Simulation summary

| Formula | Space group | Theory | Result |
|---|---|---|---|
| Ni<sub>2</sub>Ca<sub>3</sub>Ge<sub>2</sub> | Pbcm, no. 57 | r²SCAN | 3d orbital population per Ni atom (occupied states) 9.0; nickel 3d band centre (filled states only, Fermi level at zero) -1.78 eV; 4s orbital population per Ge atom (occupied states) 1.6; germanium 4s band centre (filled states only, Fermi level at zero) -8.63 eV; 4p orbital population per Ge atom (occupied states) 3.9; germanium 4p band centre (filled states only, Fermi level at zero) -2.41 eV |
| Zn<sub>2</sub>Cu<sub>2</sub>PtNi<sub>2</sub> | C2/m, no. 12 | r²SCAN | D(E<sub>F</sub>) with spin-orbit interaction 0.58 per eV per atom; cohesive energy including spin-orbit coupling 3.74 eV/atom |
| SnCoFeHf | F-43m, no. 216 | r²SCAN | D(E<sub>F</sub>) with spin-orbit interaction 0.30 per eV per atom |
| Cs2BaCdCl6 | Fm-3m | r²SCAN+rVV10 | conduction-band effective mass 0.43 mₑ |
| NH<sub>4</sub>AgMoSe<sub>4</sub> | P1, no. 1 | r²SCAN+rVV10 | m<sub>e</sub>* (DOS) 2.7 mₑ; conduction-band effective DOS at 300 K 1.1e+20 per cm³; energy separation between the two lowest conduction bands 0.06 eV; effective hole mass 1.1 mₑ; valence-band density-of-states effective mass 1.5 mₑ; N<sub>V</sub> (300 K) 4.8e+19 per cm³ |
| InTa<sub>7</sub> | Cmmm, no. 65 | r²SCAN | mean net atomic charge of Ta from Bader analysis 0.09 e; mean net atomic charge of In from Bader analysis -0.62 e |
| V2O3(OH) | Pm | r²SCAN+U | electron effective mass along a direction 21° from [101] 0.81 mₑ; electron effective mass along [010] 3.2 mₑ; electron effective mass along a direction 17° from [10−1] 4.7 mₑ |
| AuPd<sub>2</sub>Ge<sub>4</sub> | R-3m, no. 166 | r²SCAN | bare plasma frequency ω<sub>pl</sub> 6.18 eV; rms electron group velocity at E<sub>F</sub> 8.63 ×10⁵ m/s; electrical resistivity times electron MFP 11.7 ×10⁻¹⁶ Ω m²; lowest Drude plasma frequency 5.40 eV; maximum plasma energy ħω_p 6.53 eV; figure of merit ρλ along the optimal transport axis 10.5 ×10⁻¹⁶ Ω m² |
| WB4 | P63/mmc | r²SCAN | volume per atom 8 A^3/atom |
| Tl<sub>4</sub>TeIF | P2<sub>1</sub>/m, no. 11 | r²SCAN+rVV10 | electric field gradient (EFG) V<sub>zz</sub> at tellurium nuclei 4.22 ×10²¹ V/m²; tellurium electric field gradient (EFG) asymmetry parameter 0.31; electric field gradient (EFG) V<sub>zz</sub> at iodine nuclei 5.26 ×10²¹ V/m²; iodine electric field gradient (EFG) asymmetry parameter 0.87; magnitude of the I quadrupole coupling constant 87.4 MHz; highest-frequency I NQR line 23.6 MHz |
| SrSiP<sub>2</sub>O<sub>8</sub> | C2/m, no. 12 | r²SCAN shifted to the HSE06 gap | index of refraction for a-polarized light (589 nm) 1.63; refractive index for 589 nm light polarised parallel to the b-axis 1.63; refractive index at 589 nm normal to the ab plane 1.66 |
| Ca2CeHfAs4 | P2/m | r²SCAN | minimum Hf–As interatomic distance 2.75 angstrom; minimum Ce–As interatomic distance 2.88 angstrom; minimum Ca–As interatomic distance 2.94 angstrom |
| AlGaNb<sub>4</sub>C<sub>2</sub> | P-6m2, no. 187 | r²SCAN | interband imaginary permittivity ε″ at 3 eV 23; interband imaginary permittivity ε″ at 5 eV 13 |
| PuPbF<sub>6</sub> | R-3m, no. 166 | r²SCAN | N<sub>V</sub> (300 K) 3.5e+19 per cm³; separation of the two highest valence bands in the VBM spin channel 0.42 eV; splitting between the highest spin-up and highest spin-down valence states 1.24 eV |
| SnAg<sub>2</sub>BaS<sub>4</sub> | I222, no. 23 | r²SCAN shifted to the HSE06 gap | index of refraction for a-polarized light (589 nm) 2.65; refractive index for 589 nm light polarised parallel to the b-axis 2.64; refractive index for 589 nm light polarised parallel to the c-axis 2.48 |
| Sr3InGa3 | C2/m | r²SCAN | heat of formation -0.5 eV/atom |